Computed values

Q: What does LAK ΔSCF on r2SCAN geometries give for an O atom (neighbours Ga at 1.84 Å (which has 4 O), Zn at 1.99 Å (4 O), In at 2.16 Å (5 O); 2.35 Å from the defect) at an O vacancy holding one H (charge +1; as H on metal; the missing O was bonded to 1 In, 1 Ga and 2 Zn; nearest metals Zn at 2.1 Å, Ga at 2.1 Å, In at 2.1 Å, Zn at 2.3 Å and Zn at 3.3 Å) in amorphous InGaZnO4 (a-InGaZnO4) (remark: not checked against measurements; a learned potential made the glass; without the cell's charged background, about 0.2 eV higher per unit of positive charge)?
A: The O 1s core-level binding energy shift relative to the O average in the defect-free film is 0.11 eV.

Task: estimate the r2SCAN ΔSCF on HSE06 geometries result for an O atom (bonded to 2 Si at 1.60 to 1.62 Å with an angle of 149°; 4.3 Å from the defect's centre; 4.2 Å into the amorphous SiO2 from the interface) at interstitial H (charge -1; 5.3 Å into the amorphous SiO2 from the interface) in a stack of SiO2 on Si(001) under 1.5% biaxial tension (remark: atoms' shifts narrowly missed their lab check; one small model of the interface).
Answer: ΔBE(O 1s) vs. the interior mean of defect-free amorphous SiO2 -0.78 eV

Task: estimate the HSE06 ΔSCF on r2SCAN+rVV10 geometries result for an O atom (in C7H11HfO2; bonded to H and Hf; accepting an H bond from O, donating an H bond to O) of the adsorbed product of the step O-Hf(MeCp)2(OMe)* + H2O → O-Hf(MeCp)(OH)(OMe)* + MeCpH (earlier: Hf(MeCp)2Me(OMe) binds at O-H and loses Me as CH4) on low-cristobalite SiO2 (101) facet terminated by single silanols at 4.9/nm² (0.61 nm⁻² coverage) (remark: not checked against measurements; the product may have lower forms).
Answer: ΔEB(O 1s) relative to O bound to 2 H in H2O(g) -2.65 eV

Q: What does HSE06 ΔSCF on r2SCAN geometries give for interstitial O in hexagonal La2O3 (P-3m1) (charge -2, atom: O with 6 La at 2.58 to 2.60 Å and 8 O at 2.65 to 3.07 Å, part of the defect) (remark: such values missed their lab check)?
A: The O 1s core-level binding energy shift relative to the average over O sites in the perfect crystal is -1.30 eV.

Task: estimate the HSE06 ΔSCF on r2SCAN geometries result for the Cl_{O}-O_{i} associate in monoclinic ZrO2 (charge +1, on the O site with 3 Zr at 2.05 to 2.16 Å, atom: O with 1 O at 1.49 Å and 2 Zr at 2.14 to 2.26 Å, part of the defect) (remark: such values missed their lab check).
Answer: O 1s core-level binding energy shift relative to the average over O sites in the perfect crystal 2.27 eV

Q: What does r2SCAN ΔSCF give for an O atom (neighbours Zn at 1.92 Å (which has 4 O), Zn at 1.97 Å (4 O), Zn at 1.98 Å (4 O), Zn at 1.99 Å (4 O)) in amorphous mixed oxide of indium, gallium and zinc in the atomic proportions 1:1:4 (quenched sample no. 2, free of defects) (remark: not checked against measurements; a learned potential made the glass)?
A: The O 1s core-level binding energy shift relative to the O average in the defect-free film is 0.06 eV.

Task: estimate the LAK ΔSCF on r2SCAN geometries result for an O atom (neighbours Ga at 1.86 Å (which has 5 O), In at 2.24 Å (5 O), In at 2.26 Å (5 O), In at 2.36 Å (6 O); 2.53 Å from the defect) at an O vacancy holding one H (charge +1; as H on metal; the missing O was bonded to 1 In and 2 Ga; nearest metals Ga at 1.9 Å, In at 2.0 Å, Ga at 2.9 Å, In at 3.1 Å and Zn at 3.3 Å) in amorphous mixed oxide of indium, gallium and zinc in the atomic proportions 1:2:1 (remark: not checked against measurements; a learned potential made the glass; includes a lasting rearrangement of the glass; without the cell's charged background, about 0.2 eV higher per unit of positive charge).
Answer: O 1s core-level binding energy shift relative to the O average in the defect-free film -0.14 eV

Q: What does r2SCAN ΔSCF on HSE06 geometries give for an O atom (bonded to 2 Si at 1.58 to 1.75 Å with an angle of 155°; 2.3 Å from the defect's centre; 1.6 Å into the amorphous SiO2 from the interface at the C face (000-1) of 4H-SiC) at interstitial H (charge -1; 1.7 Å into the amorphous SiO2 from the interface at the C face (000-1) of 4H-SiC) in a stack of 4H-SiC/SiO2 heterostructure formed on the polar faces (remark: atoms' shifts narrowly missed their lab check; one small model of the interface; atoms move off their sites)?
A: The ΔBE(O 1s) vs. the interior mean of defect-free amorphous SiO2 is -2.17 eV.

Task: estimate the LAK ΔSCF on r2SCAN geometries result for an O atom (of a hydroxyl; neighbours Zn at 1.91 Å (which has 4 O), Zn at 1.95 Å (4 O), Zn at 2.07 Å (4 O); H at 1.017 Å; 1.02 Å from the defect) at interstitial H (charge +1; as a hydroxyl; nearest metals Zn at 2.2 Å, Zn at 2.4 Å, Zn at 2.5 Å, Ga at 2.7 Å and Zn at 2.9 Å) in amorphous Ga-Zn-O with Ga:Zn = 2:1 (remark: a learned potential made the glass; without the cell's charged background, about 0.2 eV higher per unit of positive charge).
Answer: O 1s core-level binding energy shift relative to the O average in the defect-free film 1.29 eV

Task: estimate the HSE06 ΔSCF on r2SCAN geometries result for an O atom (of a hydroxyl; neighbours Zn at 2.01 Å (which has 4 O), Zn at 2.12 Å (4 O), In at 2.34 Å (5 O); H at 0.972 Å; 0.97 Å from the defect) at interstitial H (charge -1; as a hydroxyl; nearest metals Zn at 2.4 Å, Zn at 2.6 Å, In at 2.7 Å, In at 2.7 Å and Zn at 2.8 Å) in amorphous mixed oxide of indium, gallium and zinc in the atomic proportions 2:1:3 (remark: a learned potential made the glass; it may ionize in a larger cell; metals trap two of the electrons, and in HSE06 such forms are almost never as stable as charge +1; includes a lasting rearrangement of the glass; without the cell's charged background, about 0.2 eV higher per unit of positive charge).
Answer: O 1s core-level binding energy shift relative to the O average in the defect-free film 1.36 eV

Task: estimate the r2SCAN ΔSCF on r2SCAN+rVV10 geometries result for an O atom (in OS; bonded to S, and to Cu of the surface) of reacted SOCl2 (split into OS (on Cu) and 2 × Cl (on Cu)) on bare Cu(111) (coverage 1.14 per nm²) (remark: not checked against measurements; other products may be lower).
Answer: O 1s CLS vs. S-bonded O in gas-phase SOCl2 (WF of the adsorbate-free surface added) -4.85 eV, initial-state contribution to the oxygen 1s chemical shift from oxygen bonded to sulfur in SOCl2 vapour, corrected by adding the adsorbate-free substrate's work function -1.20 eV and final-state contribution to the O 1s core-level shift relative to O bonded to S in gas-phase SOCl2, with the work function of the adsorbate-free surface added -3.65 eV

Task: estimate the PBEsol ΔSCF on HSE06 geometries result for an O atom (bonded to 2 Si at 1.61 to 1.67 Å with an angle of 139°; 3.3 Å from the defect's centre; 0.7 Å into the amorphous SiO2 from the Si/SiO2 interface at the channel's upper face) at a Si dangling bond (backed by three Si, a centre of the Pb family) (charge 0; spin moment 1 μB; 0.8 Å into the Si from the Si/SiO2 interface at the channel's upper face) in a stack of HfO2/SiO2/Si(110) (remark: atoms' shifts narrowly missed their lab check; one small model of the interface; the mean of any spin-split line).
Answer: O 1s XPS peak shift on the binding-energy scale, measured from the mean position inside the defect-free amorphous SiO2 covering the top of the channel -0.43 eV